Compound & Space group & System & Functional & Remark & Result \\
\hline
SrRhSn & P4/nmm, No. 129 & - & r²SCAN & - & calculated band gap 0.00 eV \\
SrCu$_{2}$Al$_{3}$ & P6/mmm, No. 191 & - & PET-OMAD-S (machine-learned potential) & - & shear modulus (Hill average) 49.91 GPa; Young's modulus (Hill average) 122.9 GPa; elastic constant C11 128.5 GPa; elastic constant C12 36.14 GPa; elastic constant C13 52.02 GPa; elastic constant C33 154.3 GPa \\
Ta4CuNi2 & Cmmm & - & SevenNet-l3i5 (machine-learned potential) & - & formation energy -0.14 eV per atom \\
AlBP$_{2}$ & R3m, No. 160 & at a pressure of 6 GPa & HSE & - & calculated smallest direct gap 2.554 eV \\
ordered AlP$_{0.25}$As$_{0.75}$ & P3m1, No. 156 & - & PET-OMat-S (machine-learned potential) & - & formation energy -0.51 eV per atom \\
Sc3Ga2N5 & C2/m & - & HISS & - & calculated band gap 2.83 eV \\
Ag$_{2}$SiS$_{3}$ & C2/c, No. 15 & - & HSE & - & formation energy -0.39 eV per atom \\
ZnCo$_{2}$Ga & Fm$\bar{3}$m, No. 225 & - & AM05 & doubtful: the average over energy may be far from the value at the Fermi level itself, and can even change the other way & density of states within about 0.2 eV of the Fermi level 0.607 states/eV per atom \\
MgHf$_{3}$As$_{4}$ & Pm$\bar{3}$m, No. 221 & - & vdW-DF3-opt1 & without LO-TO splitting & highest zone-center phonon 257 cm⁻¹ \\
BeZn3Te3S & Cm & - & r²SCAN & - & hole mass (harmonic mean over directions) 0.297 m_e; highest zone-centre vibration of the computed cell 483.4 cm⁻¹; energy of mixing from BeZn3Te4 and BeZn3S4 in the I-42m structure 34.89 meV/atom \\
Ti$_{3}$Se & R$\bar{3}$c, No. 167 & - & DFT-LDA & - & lowest optical phonon at the zone centre (negative if imaginary) -51.45 cm⁻¹ \\
Pt3Rh & Pm-3m & - & r²SCAN & - & density of states within about 0.2 eV of the Fermi level 1.706 states/eV per atom; mean Fermi velocity 3.584 10⁵ m/s \\
CaLa$_{2}$Zn & P4/mmm, No. 123 & +0.8% (100) biaxial strain & PET-OMat-S (machine-learned potential) & - & energy relative to the unstrained cell 0.570 meV/atom; mean in-plane stress, positive in tension 0.331 GPa \\
Ti$_{2}$TaAl$_{9}$ & Fmmm, No. 69 & - & HSE & doubtful: it includes the strain energy of another functional's geometry & formation energy -0.43 eV per atom \\
PtCo$_{3}$Ge$_{2}$ & P4mm, No. 99 & - & r²SCAN & - & density of states within about 0.4 eV of the Fermi level 0.679 states/eV per atom; spin polarisation near the Fermi level -61.04 %; largest spin moment on one atom 1.819 μB \\
SrZrAu$_{2}$ & P4/mmm, No. 123 & - & r2SCAN+SOC & - & volume 23.4 Å³ per atom \\
Cu$_{2}$HgSnS$_{2}$Te$_{2}$ & Fmm2, No. 42 & - & GGA-PBEsol & - & lowest optical phonon at the zone centre (negative if imaginary) 32.71 cm⁻¹ \\
PdNiGe & P4/nmm, No. 129 & under uniaxial strain of -1% in the [001] direction & GGA-PBEsol & - & resistivity from phonons at 300 K (in the basal plane) 11.06 μΩ cm; resistivity from phonons at 300 K (along c) 12.18 μΩ cm; electron-phonon coupling constant λ 0.115; electrons' mean free path at 300 K 25.15 nm \\
TiAl & Pnma, No. 62 & - & GGA-PBEsol & without LO-TO splitting & highest zone-center phonon 362 cm⁻¹ \\
SrCaZn4Bi4 & C2/m & - & rMS-RPBEl & - & density of states within about 0.4 eV of the Fermi level 0.089 states/eV per atom \\
ordered K$_{1.5}$Na$_{0.5}$Se$_{2}$O$_{5}$ & Pm, No. 6 & - & SG4 & doubtful & hole mass (harmonic mean over directions) 5.528 m_e \\
Ta$_{5}$Ni$_{2}$ & I4/mmm, No. 139 & - & HSE & without LO-TO splitting & highest zone-center phonon 220 cm⁻¹ \\
ScAlTa2O8 & Imm2 & - & r²SCAN & without LO-TO splitting & highest zone-center phonon 867 cm⁻¹ \\
Sr$_{2}$SH$_{2}$ & P$\bar{3}$m1, No. 164 & - & HSE & doubtful: two programs disagree under PBEsol & calculated band gap 2.83 eV \\
TiCu2Ir & Fm-3m & - & r²SCAN & - & volume 13.2 Å³ per atom \\
Nb$_{2}$MoAlC$_{2}$ & P6$_{3}$mc, No. 186 & - & PET-OMAD-S (machine-learned potential) & - & formation energy -0.48 eV per atom \\
MnFe$_{2}$Pd & I4/mmm, No. 139 & - & MACE-MPA-0 (machine-learned potential) & not the ground state; doubtful: it relaxed to a cell whose proportions differ from the given one's by over 8% & bulk modulus 144 GPa \\
Ta5Pd2 & I4/mmm & - & GGA-PBEsol & - & density of states within about 0.2 eV of the Fermi level 0.824 states/eV per atom; shear modulus (Hill average) 75.86 GPa; Young's modulus (Hill average) 203.8 GPa; elastic constant C11 285.5 GPa; elastic constant C12 193.1 GPa; elastic constant C13 174.8 GPa \\
1T-HfS$_{2}$ & P$\bar{3}$m1, No. 164 & [1$\bar{1}$00], [11$\bar{2}$0] shear strain component = +3% & rVV10 & - & energy relative to the unstrained cell 3.581 meV/atom; shear stress 1.688 GPa \\
ordered Sr$_{0.5}$Ca$_{0.5}$RuSi$_{0.5}$Ge$_{0.5}$ & P4mm, No. 99 & - & PET-OMAD-S (machine-learned potential) & - & highest zone-centre vibration of the computed cell 370.5 cm⁻¹; energy of mixing from SrCaRu2Ge2 and SrCaRu2Si2 in the P4mm structure -6.246 meV/atom \\
ordered Nb$_{0.4}$Ta$_{0.6}$ & C2/m, No. 12 & - & PET-OMat-S (machine-learned potential) & - & shear modulus (Hill average) 25.80 GPa; Young's modulus (Hill average) 73.83 GPa; Poisson's ratio (Hill average) 0.431; longitudinal speed of sound in a polycrystal 4.005 km/s; transverse speed of sound in a polycrystal 1.397 km/s; elastic Debye temperature 179.4 K \\
TaZrV$_{2}$N$_{4}$ & Pmm2, No. 25 & - & GGA-PBEsol & - & lowest optical phonon at the zone centre (negative if imaginary) 173.4 cm⁻¹; electron-phonon coupling constant λ 0.281; electrons' mean free path at 300 K 4.504 nm \\